Computed values

1. BaSi2 in P6/mmm, (10-11) surface plane, t_film = 17.3 Å: HSE06 E_vac − EF 3.07 eV
2. ZrNi2Si2 in I4/mmm, Li-for-Ni substitution, on 1 of 10 sublattice sites: HSE06 substitutional energy 0.91 eV